First-principles data

Ca2Cu2Ag (space group P4/mbm) / r²SCAN / average Bader charge of Ca: 1.34 e / average Bader charge of Cu: -0.91 e / average Bader charge of Ag: -0.87 e
YBi2RuO8 (space group Cmmm) / r²SCAN / formation energy per atom: -1.61 eV per atom
Li2SrNb2O7 (space group I4/mmm) / r²SCAN / average Bader charge of Li: 0.91 e / average Bader charge of Sr: 1.64 e / average Bader charge of Nb: 2.88 e / average Bader charge of O: -1.32 e
La3CoIn (space group R-3c) / r²SCAN / mean atomic volume: 29.7 A^3/atom
LiIn4Cl5 (space group I4/m) / HSE / theoretical energy band gap: 2.39 eV
YMnRuSi2 (space group I-4m2) / r²SCAN / absorption cross section per unit volume of a small sphere in water from 400 to 700 nm: 16 μm²/μm³ / absorption cross section per unit volume of a small sphere in water from 700 to 1350 nm: 4.7 μm²/μm³
WMoO6 (space group Amm2) / r²SCAN / elastic constant C11: 363 GPa / elastic constant C12: 101 GPa / elastic constant C13: 81.6 GPa / elastic constant C22: 170 GPa / elastic constant C23: 83.7 GPa / elastic constant C33: 167 GPa
Sr2Ge2Sb (space group P4/mbm) / r2SCAN+rVV10 / main component V_zz of the EFG tensor at Sr: 4.60 ×10²¹ V/m² / electric field gradient asymmetry η at the strontium nucleus: 0.61 / abs(C_Q) for Sr: 33.9 MHz / highest zero-field quadrupole resonance frequency of the Sr nuclei: 5.48 MHz / main component V_zz of the EFG tensor at Ge: -11.5 ×10²¹ V/m² / electric field gradient asymmetry η at the germanium nucleus: 0.50